Computed values

We ran optB88-vdW on HfMoB2 [Amm2] (on the lattice of TaMoB2) and found that its density of states within about 0.2 eV of the Fermi level is 0.152 states/eV per atom and its mean Fermi velocity is 4.432 10⁵ m/s. We ran SG4 on monoclinic Ga3AlSc4 [Cm, No. 8] and found that its density of states within about 0.2 eV of the Fermi level is 0.984 states/eV per atom. We ran PBEsol+SOC on cubic InCo2Mg [Fm-3m, No. 225] and found that its density of states within about 0.2 eV of the Fermi level is 0.991 states/eV per atom. We ran r2SCAN+rVV10 on trigonal TiZrSe2Te2 [P3m1, No. 156] ([11-20] axis strained uniaxially by -0.5%) and found that its density of states within about 0.2 eV of the Fermi level is 0.280 states/eV per atom. We ran AM05+SOC on trigonal AlRuW [P3_112, No. 151] and found that its density of states within about 0.2 eV of the Fermi level is 0.659 states/eV per atom. We ran WC on tetragonal Ti2ZrScP2 [I4mm, No. 107] and found that its density of states within about 0.2 eV of the Fermi level is 0.744 states/eV per atom. When hexagonal NiPtCo4 [P6/mmm, No. 191] (external pressure of 9 GPa) is calculated with BLYP, the density of states within about 0.2 eV of the Fermi level is 1.126 states/eV per atom, the spin polarisation near the Fermi level is -78.06 % and the largest spin moment on one atom is 1.707 μB. When CrB-type NiB ([010] axis strained uniaxially by -1.5%) is calculated with HISS, the density of states within about 0.2 eV of the Fermi level is 0.173 states/eV per atom, the mean Fermi velocity is 7.297 10⁵ m/s, the energy relative to the unstrained cell is 2.302 meV/atom and the uniaxial stress, positive in tension is -6.315 GPa. We ran TM on cubic AgLi [Fd-3m, No. 227] and found that its density of states within about 0.2 eV of the Fermi level is 0.345 states/eV per atom. We ran N12 on monoclinic Ta2SiGe [P2/m, No. 10] and found that its density of states within about 0.2 eV of the Fermi level is 0.424 states/eV per atom and its mean Fermi velocity is 7.531 10⁵ m/s. When trigonal Ag2SrBaAs2 [P-3m1, No. 164] (fixed BaSrAg2P2 cell) is calculated with DFT-LDA, the density of states within about 0.2 eV of the Fermi level is 0.102 states/eV per atom. When cubic SnCoMn2 [F-43m, No. 216] (uniaxial strain ∥ [111]: +2.4%, transverse dimensions constant) is calculated with r²SCAN, the density of states within about 0.2 eV of the Fermi level is 0.186 states/eV per atom, the mean Fermi velocity is 9.023 10⁵ m/s, the spin polarisation near the Fermi level is 79.00 %, the largest spin moment on one atom is 3.938 μB, the energy relative to the unstrained cell is 5.478 meV/atom and the uniaxial stress, positive in tension is 4.738 GPa. When tetragonal CuRu2Hf3 [P4/mmm, No. 123] is calculated with GGA-PBEsol, the density of states within about 0.2 eV of the Fermi level is 0.517 states/eV per atom. We ran HSE on Y2Pt2Te [P-6m2] (on the lattice of Y2Ni2Te) and found that its density of states within about 0.2 eV of the Fermi level is 0.399 states/eV per atom. When rhombohedral NbS2 [R-3m, No. 166] is calculated with GFN1-xTB (tight binding), the density of states within about 0.2 eV of the Fermi level is 1.087 states/eV per atom and the mean Fermi velocity is 1.945 10⁵ m/s. We ran r2SCAN+rVV10 on cubic Co4RhV [F-43m, No. 216] (remark: doubtful) and found that its density of states within about 0.2 eV of the Fermi level is 0.943 states/eV per atom, its spin polarisation near the Fermi level is -50.23 % and its largest spin moment on one atom is 1.910 μB. When PdTe2 [P-3m1] (-2.25% uniaxial strain along [0001], other dimensions held) is calculated with TM, the density of states within about 0.2 eV of the Fermi level is 0.485 states/eV per atom, the mean Fermi velocity is 6.669 10⁵ m/s, the energy relative to the unstrained cell is 2.870 meV/atom and the uniaxial stress, positive in tension is -1.616 GPa. We ran AM05 on tetragonal Ga3La2Sr [P4/mmm, No. 123] and found that its density of states within about 0.2 eV of the Fermi level is 0.694 states/eV per atom. When tetragonal AlIn2Ti3 [P4/mmm, No. 123] is calculated with HSEsol, the density of states within about 0.2 eV of the Fermi level is 0.561 states/eV per atom. We ran HSE on Ge5C3 [R3m] and found that its density of states within about 0.2 eV of the Fermi level is 0.116 states/eV per atom, its shear modulus (Hill average) is 30.85 GPa, its Young's modulus (Hill average) is 80.97 GPa, its elastic constant C11 is 270.2 GPa, its elastic constant C12 is 65.83 GPa and its elastic constant C13 is 4.70 GPa. When hexagonal SnZnNb4C2 [P-6m2, No. 187] is calculated with rev-vdW-DF2, the density of states within about 0.2 eV of the Fermi level is 0.493 states/eV per atom. We ran WC on cubic Cu2As [Fm-3m, No. 225] and found that its density of states within about 0.2 eV of the Fermi level is 0.392 states/eV per atom and its mean Fermi velocity is 7.968 10⁵ m/s. When cubic AlPtAuMg [F-43m, No. 216] (fixed MgRhPtAl cell) is calculated with rVV10, the density of states within about 0.2 eV of the Fermi level is 0.275 states/eV per atom and the mean Fermi velocity is 11.72 10⁵ m/s. When rhombohedral Nb5TaC3 [R3, No. 146] is calculated with HSE, the density of states within about 0.2 eV of the Fermi level is 0.228 states/eV per atom.